Computed values

PdAl2 (space group Fm-3m); MS2; theoretical band gap 0.00 eV
Tl3NSe2S (space group Cm); DFT (r2SCAN); mean electron effective mass 0.46 electron masses
6H-CdI2 (space group P3m1); PBEsol+D3(BJ); formation energy -0.93 eV per atom [experimental value: CdI2 (hexagonal): formation enthalpy = -203.3 kJ/mol, or -0.7024 eV/atom (298 K)]
ordered PtS0.5SeTe0.5 (space group Cm), neutral Te on the Pt site (next to 1 S, 3 Se and 2 Te), supercell size: 36 atoms, reference: pure elements; DFT (PBEsol) (remark: doubtful); formation energy 1.78 eV